Computed values

tetragonal YB₂C₂ (P4/mbm)
functional: DFT (r2SCAN)
wavelength (dip in reflectance): 460 nm
reflectance (dip in reflectance): 20 %

tetragonal AgNiCaGe₂ (I4̄m2)
functional: DFT (r2SCAN)
nearest neighbours (Ge–Ge): 2.48 Å
nearest neighbours (Ag–Ge): 2.49 Å
nearest neighbours (Ni–Ge): 2.49 Å
nearest neighbours (Ca–Ge): 3.24 Å

hexagonal AlPdNiHf (P6₃mc)
functional: DFT (r2SCAN)
states at the Fermi level per eV per atom of its element (Hf 5d): 0.83
states at the Fermi level per eV per atom of its element (Ni 3d): 0.33
states at the Fermi level per eV per atom of its element (Pd 4d): 0.16
states at the Fermi level per eV per atom of its element (Al 3p): 0.66

cubic UGaBa₂O₆ (Fm3̄m)
functional: r²SCAN+U
mean Bader basin volume (Ba): 22.1 Å³
mean Bader basin volume (Ga): 7.2 Å³
mean Bader basin volume (U): 14.5 Å³
mean Bader basin volume (O): 13.1 Å³

tetragonal PuAcLi₂F₈ (I4̄)
functional: hybrid DFT (HSE06)
calculated least direct gap: 3.72 eV

rhombohedral InAu₄Sc₂Ca (R3̄m)
functional: DFT (r2SCAN)
permittivity at 633 nm (ε1): -5.7
permittivity at 633 nm (ε2): 16

monoclinic InTl₃O₃ (P2₁/m)
functional: r²SCAN+rVV10
bulk modulus: 30 GPa

Nb2Pd (Fmmm)
functional: DFT (r2SCAN)
formation energy: -0.2 eV/atom